Calculated properties

Formula  System  Functional  E_TS(covered) − E_TS(clean), both relative to the gas phase [eV]
CH3CH(CH3)OH* → CH3CH(CH3)O* + H* on Rh(111) precovered with 6.0 Cl/nm²  1.01 nm² cell  RPBE//rev-vdW-DF2  0.46